| Formula | Symmetry | Case | Theory | Remark | Result |
|---|---|---|---|---|---|
| 4H-SiC | P63mc | F on C's site, on the quasi-cubic site of C, net spin 1 μB at charge +2 and 0 μB at charge +1 | HISS | one charge is never the lowest (negative U) | offset ΔQ of the potential energy curve minima for charge states +2 and +1 2.89 amu^½ Å; largest shift in atomic position between the relaxed +2 and +1 charge states 0.32 Å |
| Ga-Zn-O in the amorphous phase (Ga:Zn at. ratio 5:1) | - | Ga atom (with a share of the trapped electrons; neighbours O at 1.83, 1.93 and 1.94 Å; nearest metal Ga at 2.58 Å; 1.51 Å from the defect) at an O vacancy (charge 0; the missing O was bonded to 3 Ga; nearest metals Ga at 1.4 Å, Ga at 1.5 Å, Ga at 2.1 Å, Ga at 3.2 Å and Ga at 3.3 Å) | HSE06 ΔSCF on r²SCAN geometries | not checked against measurements; a learned potential made the glass | Ga 2p binding energy relative to the average for gallium in the defect-free film -0.52 eV |
| Pb | Fm3̄m | close-packed B-type step (triangular microfacet) on the (111) surface, non-reconstructed (332) vicinal slab, 1 ML step height, 16.1 Å terrace width | RPBE on rescaled PBEsol geometries | rough, as it depends on the slab's thickness; such dipoles came out smaller than the few measured ones | step-edge dipole p_step per unit cell along the step (positive if the work function drops) 0.004 D |
| the reaction CH3CH2OH* → CH3CHOH* + H* on Ni(111) | - | - | r²SCAN+rVV10//rev-vdW-DF2 | not checked against measurements | reaction energy E_rxn, non-interacting separate adsorbates 0.12 eV |
| gas-phase dissociation Mo(NMe2)4 → Mo(NMe2)3 + NMe2 | - | - | PBE0-D3(BJ)//ωB97X-D3(BJ) | not checked against measurements | BDE(0 K) 2.77 eV |
| clean (101̄0)-oriented InN surface | - | neutral Si atom on In's site, periodic surface cell, 1.61 nm² | HSE06-D3(BJ)//r²SCAN+rVV10 | r2SCAN+rVV10 missed its lab check; its electronic state is in doubt | E_seg (layer 6 → top layer), negative if favorable -0.06 eV; subsurface segregation energy from layer 6 to layer 2, negative if favored -0.96 eV; E_seg (layer 6 → layer 3), negative if favorable 0.01 eV; E(layer 4) − E(layer 6) -0.19 eV |
| the reaction Ir(acac)(CO)2* → Ir(CH3C(O)CC(CH3)O)(CO)2* + H* on Ir(111) precovered with 7.4 O per nm² | - | 1.61 nm² cell, acac: acetylacetonate | harmonic transition-state theory on optB88-vdW//rev-vdW-DF2 | the same calculation in rev-vdW-DF2 missed its lab check on clean surfaces' barriers; may be too fast, as any rise to the separated fragments isn't counted | base-10 logarithm of the forward reaction rate constant in s⁻¹ at 200 °C -1.2; base-10 logarithm of the forward reaction rate constant in s⁻¹ at 300 °C 1.2; base-10 logarithm of the forward reaction rate constant in s⁻¹ at 400 °C 2.9; log10 of the unblocked reaction probability per gas-surface encounter at 300 °C (no blocking by the layer) -5.3 |
| ZrO2 | Pca21 | C on Zr's site | DD-RSH-CAM | the carriers may be the host's own; a charge may not be stable; a further charge may be stable | most positive stable charge 4 e |
| a-InGaZnO₄ cooled at a rate of 270 × 10¹² K/s | - | In atom (neighbours O at 2.00, 2.05 and 2.15 Å; nearest metal Zn at 3.01 Å; 1.62 Å from the defect) with the most spin in its sphere at an O vacancy (charge +1; the missing O was bonded to 1 In and 3 Zn; nearest metals In at 1.6 Å, Zn at 1.9 Å, Zn at 2.3 Å, Zn at 2.4 Å and Ga at 3.6 Å) | HSE06 on r²SCAN geometries | not checked against measurements; a learned potential made the glass; this method's Ga and In couplings were 30 to 70% too small in two measured radicals; the isotropic part lacks core polarization; this form is never the stable one in HSE06 | ¹¹⁵In isotropic hyperfine coupling constant 2283 MHz; smallest-magnitude eigenvalue of the In-115 hyperfine matrix 2191 MHz; ¹¹⁵In hyperfine interaction along the principal axis of second-strongest coupling 2192 MHz; largest-magnitude eigenvalue of the In-115 hyperfine matrix 2466 MHz |
| O vacancy with 2 Al occupying the place of 2 neighboring Hf in the interfacial region of amorphous HfO₂ on amorphous In₂O₃ | - | 1.0 Å into the a-HfO₂ from interface 1 | TASK | one site in one model; a metastable level in HSE06; the same calculation in HSE06 missed its lab check | Fermi level above the amorphous In₂O₃ VBM at which charge states +2 and +1 have equal formation energy 0.49 eV; Fermi level above the amorphous In₂O₃ VBM at which charge states +1 and 0 have equal formation energy 0.24 eV |
| Mo(110) (clean surface) | - | I atom (bonded to Hf, and to Mo of the surface) of intact adsorbed HfI4, adsorbed at an areal density of 0.89/nm² | r²SCAN on r²SCAN+rVV10 geometries | partly dissociated, with a bond stretched by over 18% | Q_Bader of I (ground state) -0.56 e; final-state partial charge on I from Bader analysis, including the charge of the core hole -0.08 e; increase in the adsorbate's Bader electron population with the core hole (an overestimate of the charge transfer) 0.73 |
| aqueous conversion of [RuO(HO2)(O2)(OH)(H2O)] (trigonal bipyramidal, triplet, ligand bound by 2 O, protonated at O) to [RuO(O2)2(H2O)3] (octahedral, triplet, ligand bound by 2 O) | - | balanced by liquid water; ligand, in any protonation state: peroxide | PBE0-D3(BJ)/SMD//B3LYP-D4 with no outer waters | not checked against measurements; a ligand is largely a radical, so the oxidation state is only formal | standard free energy change ΔG° at 25 °C 45.8 kJ/mol |
| gaseous CaI2 | - | name: calcium diiodide | ωB97X-D3(BJ) | - | energy of zero-point vibrations 0.034 eV |
| gas-phase reaction IrI3 + NH3 → IrI2(NH2) + HI | - | - | transition-state theory on ωB97M(2)//PBE0-D3(BJ) | not checked against measurements; a ground state's spin is unsure; the products need a change of spin; the barrier from the reactants' complex may be much higher | log10 of the pseudo-first-order rate coefficient (s⁻¹) at 200 °C under 100 Pa of the co-reactant -3.3; log10 of the pseudo-first-order rate coefficient (s⁻¹) at 300 °C under 100 Pa of the co-reactant -2.3; log10 of the pseudo-first-order rate coefficient (s⁻¹) at 400 °C under 100 Pa of the co-reactant -1.5 |
| Ga-Zn-O in the amorphous phase (Ga:Zn at. ratio 1:5) | - | O atom (bonded to 1 Ga and 3 Zn; 3.89 Å from the defect) at interstitial H (charge -1; as a hydroxyl; nearest metals Zn at 2.2 Å, Ga at 2.3 Å, Zn at 2.5 Å, Zn at 2.6 Å and Zn at 2.7 Å) | DFT (r2SCAN) | such values missed their lab check; a learned potential made the glass; metals trap two of the electrons, and in HSE06 such forms are almost never as stable as charge +1; includes a lasting rearrangement of the glass | ¹⁷O C_Q 3.77 MHz; quadrupolar asymmetry parameter η_Q 0.78 |
| the gas-phase dissociative electron attachment e⁻ + LaCl3(NCMe) → LaCl2(NCMe) + Cl⁻ | - | NCMe: acetonitrile | PBE0-D3(BJ)//ωB97X-D3(BJ) | not checked against measurements | E_th (thermochemical, 0 K) 1.39 eV |